DFT results

the aqueous cleavage of the Si-O bond of Si(OSiH3)(OH)F-OSiH3 (a cluster model of SiO2) by HF2⁻ with NH4⁺, 3 further explicit waters, etchant at 1 mol/L, its parts already together, associative path | r²SCAN-D4/SMD//B3LYP-D4 (remark: this method missed its lab check) | free energy of the pre-reaction complex with respect to the isolated reactants at 25 °C: 15.6 kJ mol⁻¹ | G_rel of the 1st intermediate (adduct, T = 25 °C, referenced to separated reactants): 12.6 kJ mol⁻¹ | relative free energy at 25 °C of the adduct formed as the second intermediate, with the sum of the isolated reactants set to zero: 23.6 kJ mol⁻¹ | Gibbs energy ΔG of the Si–O bond-breaking transition state TS3 at 25 °C referenced to infinitely separated reactants: 35.6 kJ mol⁻¹ | ΔG(separated reactants → product complex) at 25 °C: -1.2 kJ mol⁻¹
scission of the Si-N bond of Si(NHSiH₃)(NH₂)₂-NH₂ (a Si3N4 model cluster) by H₂F₃⁻ in aqueous solution, 3 additional explicit H₂O, etchant at 1 mol L⁻¹, associative reaction path | ωB97M-V/SMD//B3LYP-D4 (remark: this method missed its lab check) | free energy of the pre-reaction complex with respect to the isolated reactants at 25 °C: -8.0 kJ mol⁻¹ | Gibbs free energy of the first transition state (Si-F bond formation) relative to the separated reactants at 25 °C: 11.2 kJ mol⁻¹ | G_rel of the 1st intermediate (adduct, T = 25 °C, referenced to separated reactants): -47.8 kJ mol⁻¹ | relative free energy at 25 °C of the adduct formed as the second intermediate, with the sum of the isolated reactants set to zero: -49.8 kJ mol⁻¹ | free energy of the second transition state (Si–N bond breaking and hydrogen transfer) with respect to the isolated reactants at 25 °C: -26.6 kJ mol⁻¹ | ΔG(separated reactants → product complex) at 25 °C: -109.1 kJ mol⁻¹
Si–N bond-breaking reaction of Si(NHSiH₃)₂(NH₂)-NHSiH₃ (a cluster representing silicon nitride) with HF and HCl in water, associative route in 1 M pre-associated etchant with 3 extra explicit solvent waters | ωB97M-V/SMD//B3LYP-D4 (remark: this method missed its lab check) | free energy of the pre-reaction complex with respect to the isolated reactants at 25 °C: -34.2 kJ mol⁻¹ | Gibbs energy of activation for TS1 measured from the separated reactants (Si-F formation and H transfer, 25 °C): -15.8 kJ mol⁻¹ | G_rel of the 1st intermediate (adduct, T = 25 °C, referenced to separated reactants): -52.8 kJ mol⁻¹ | ΔG(separated reactants → TS2) at 25 °C (H transfer): -47.9 kJ mol⁻¹ | relative free energy at 25 °C of the adduct formed as the second intermediate, with the sum of the isolated reactants set to zero: -85.3 kJ mol⁻¹ | Gibbs free energy of the third intermediate (adduct) relative to the separated reactants at 25 °C: -82.2 kJ mol⁻¹
NH₃-assisted hydrolysis of the B-O bond in B(OH)F-OSi(OH)₃ (a borosilicate glass cluster model) in aqueous solution, 3 additional explicit H₂O, etchant at 1 mol L⁻¹, associative reaction path | r²SCAN-D4/SMD//B3LYP-D4 (remark: this method missed its lab check) | free energy of the pre-reaction complex with respect to the isolated reactants at 25 °C: 5.5 kJ mol⁻¹ | Gibbs free energy of the first transition state (B-O bond formation) relative to the separated reactants at 25 °C: 12.7 kJ mol⁻¹ | G_rel of the 1st intermediate (adduct, T = 25 °C, referenced to separated reactants): -8.4 kJ mol⁻¹ | relative free energy at 25 °C of the adduct formed as the second intermediate, with the sum of the isolated reactants set to zero: -37.8 kJ mol⁻¹ | Gibbs energy ΔG of the B–O bond-breaking transition state TS3 at 25 °C referenced to infinitely separated reactants: 10.4 kJ mol⁻¹ | ΔG(separated reactants → product complex) at 25 °C: -14.6 kJ mol⁻¹
reaction of the H₂PO₄⁻ anion with Al(OH)₂(H₂O)–OAl(OH)₂(H₂O) (model compound for Al₂O₃) that cleaves the Al–O linkage in water, 3 additional explicit waters, etchant concentration 1 mol/L, via initial coordination of the entering group to the metal | ωB97M-V/SMD//B3LYP-D4 (remark: this method missed its lab check; includes the metal's uptake of water; the metal may hold too few waters; forms with a further bridge, which can be much lower, were left out) | free energy of the pre-reaction complex with respect to the isolated reactants at 25 °C: -26.2 kJ mol⁻¹ | Gibbs energy of activation for TS1 measured from the separated reactants (Al-O formation and H transfer, 25 °C): -10.2 kJ mol⁻¹ | Gibbs free energy of the intermediate (bond intact, new non-water ligand on the metal) relative to the separated reactants at 25 °C: -55.5 kJ mol⁻¹ | Gibbs free energy of TS2 (Al–O bond cleavage) relative to the separated reactants at 25 °C: -21.8 kJ mol⁻¹ | ΔG(separated reactants → product complex) at 25 °C: -43.1 kJ mol⁻¹
bond-breaking attack by aqueous F⁻, with NH₄⁺ present, on the Si–C bond of the low-k SiOCH model cluster Si(OH)F₂–CH₃, associative route in 1 M pre-associated etchant with 3 extra explicit solvent waters | ωB97M-V/SMD//B3LYP-D4 (remark: this method missed its lab check) | free energy of the pre-reaction complex with respect to the isolated reactants at 25 °C: 15.8 kJ mol⁻¹ | Gibbs free energy of the first transition state (Si-F bond formation) relative to the separated reactants at 25 °C: 29.6 kJ mol⁻¹ | G_rel of the 1st intermediate (adduct, T = 25 °C, referenced to separated reactants): 9.8 kJ mol⁻¹ | G(TS2) − G(separated reactants) at 25 °C (TS2: Si–O formation + 2 H transfers): 122.5 kJ mol⁻¹ | relative free energy at 25 °C of the adduct formed as the second intermediate, with the sum of the isolated reactants set to zero: 111.4 kJ mol⁻¹ | ΔG(separated reactants → TS3) at 25 °C with 2 H transfers in TS3: 121.5 kJ mol⁻¹
reaction of GeF₃-NHGe(OH)₃ (a model cluster for the oxidized germanium nitride surface) with H₂O₂ in water that breaks the Ge–N bond without O–O cleavage, 3 additional explicit H₂O, etchant at 1 mol L⁻¹, associative reaction path | LC-ωPBE-D3(BJ)/SMD//B3LYP-D4 (remark: this method missed its lab check) | free energy of the pre-reaction complex with respect to the isolated reactants at 25 °C: 25.3 kJ mol⁻¹ | Gibbs free energy of the first transition state (Ge-O bond formation) relative to the separated reactants at 25 °C: 36.7 kJ mol⁻¹ | G_rel of the 1st intermediate (adduct, T = 25 °C, referenced to separated reactants): 3.6 kJ mol⁻¹ | relative free energy at 25 °C of the adduct formed as the second intermediate, with the sum of the isolated reactants set to zero: 0.1 kJ mol⁻¹ | ΔG(separated reactants → TS3) at 25 °C with 2 H transfers in TS3: 8.2 kJ mol⁻¹ | Gibbs free energy of the third intermediate (adduct) relative to the separated reactants at 25 °C: -20.8 kJ mol⁻¹
the aqueous cleavage of the Si-Si bond of SiH(NH2)2-SiH3 (a cluster model of silicon-rich nitride) by F⁻, 3 further explicit waters, etchant at 1 mol/L, associative path | r²SCAN-D4/SMD//B3LYP-D4 (remark: this method missed its lab check) | free energy of the pre-reaction complex with respect to the isolated reactants at 25 °C: 29.4 kJ mol⁻¹ | Gibbs free energy of the first transition state (Si-F bond formation) relative to the separated reactants at 25 °C: 36.7 kJ mol⁻¹ | G_rel of the 1st intermediate (adduct, T = 25 °C, referenced to separated reactants): 24.2 kJ mol⁻¹ | ΔG_TS2 (Si-Si breaking, T = 25 °C, relative to the free reactants): 50.7 kJ mol⁻¹ | Gibbs free energy of the second intermediate (bond cleaved, new group on the central atom) relative to the separated reactants at 25 °C: 33.8 kJ mol⁻¹ | ΔG(separated reactants → H-transfer TS3) at 25 °C: 42.9 kJ mol⁻¹
water-induced Si–O bond scission in aqueous Si(OSiH₃)F₂-OSiH₃ (a molecular model of SiO₂), +4 explicit H2O, pure H2O, associative | ωB97M-V/C-PCM//B3LYP-D4 (remark: this method missed its lab check) | free energy of the pre-reaction complex with respect to the isolated reactants at 25 °C: 33.5 kJ mol⁻¹ | Gibbs free energy of the first transition state (Si-O bond formation) relative to the separated reactants at 25 °C: 48.0 kJ mol⁻¹ | G_rel of the 1st intermediate (adduct, T = 25 °C, referenced to separated reactants): 37.4 kJ mol⁻¹ | ΔG(separated reactants → TS2) at 25 °C (H transfer): 46.2 kJ mol⁻¹ | relative free energy at 25 °C of the adduct formed as the second intermediate, with the sum of the isolated reactants set to zero: 42.1 kJ mol⁻¹ | ΔG(separated reactants → TS3) at 25 °C with 2 H transfers in TS3: 55.1 kJ mol⁻¹
cleavage of the Si-N bond in SiF₃-NHSiH₃ (a Si3N4 model cluster) by aqueous F⁻, 6 additional explicit H₂O, etchant at 1 mol L⁻¹, associative reaction path | r²SCAN-D4/SMD//B3LYP-D4 (remark: this method missed its lab check) | free energy of the pre-reaction complex with respect to the isolated reactants at 25 °C: 8.9 kJ mol⁻¹ | Gibbs free energy of the first transition state (Si-F bond formation) relative to the separated reactants at 25 °C: 19.9 kJ mol⁻¹ | G_rel of the 1st intermediate (adduct, T = 25 °C, referenced to separated reactants): -35.0 kJ mol⁻¹ | Gibbs energy of the Si–O bond-forming transition state (TS2) at 25 °C measured from the reactants at infinite separation: -7.0 kJ mol⁻¹ | relative free energy at 25 °C of the adduct formed as the second intermediate, with the sum of the isolated reactants set to zero: -13.4 kJ mol⁻¹ | ΔG(separated reactants → H-transfer TS3) at 25 °C: -14.0 kJ mol⁻¹
reaction of the OH⁻ anion with Zr(OH)F₂–OZr(OH)₃ (model compound for ZrO₂) that cleaves the Zr–O linkage in water, 3 additional explicit water molecules, 1 M etchant, hydrolysis | ωB97M-V/SMD//B3LYP-D4 (remark: this method missed its lab check; includes the metal's uptake of water; the metal may hold too few waters; forms with a further bridge, which can be much lower, were left out) | free energy of the pre-reaction complex with respect to the isolated reactants at 25 °C: -151.1 kJ mol⁻¹ | Gibbs free energy of activation for Zr–O bond cleavage at 25 °C relative to the separated reactants: -88.7 kJ mol⁻¹ | ΔG(separated reactants → product complex) at 25 °C: -104.9 kJ mol⁻¹
the aqueous cleavage of the Ta-O bond of TaO(OH)2-OTaO(OH)2 (a cluster model of Ta2O5) by HF, no further explicit waters, etchant at 1 mol/L, a path on which the metal first binds the new group | LC-ωPBE-D3(BJ)/SMD//B3LYP-D4 (remark: this method missed its lab check; includes the metal's uptake of water; the metal may hold too few waters; forms with a further bridge, which can be much lower, were left out) | free energy of the pre-reaction complex with respect to the isolated reactants at 25 °C: -8.2 kJ mol⁻¹ | Gibbs energy of activation for TS1 measured from the separated reactants (Ta-F formation and H transfer, 25 °C): -0.2 kJ mol⁻¹ | Gibbs free energy of the intermediate (bond intact, new non-water ligand on the metal) relative to the separated reactants at 25 °C: -70.0 kJ mol⁻¹ | Gibbs free energy of TS2 (Ta–O bond cleavage) relative to the separated reactants at 25 °C: 2.3 kJ mol⁻¹ | ΔG(separated reactants → product complex) at 25 °C: -14.3 kJ mol⁻¹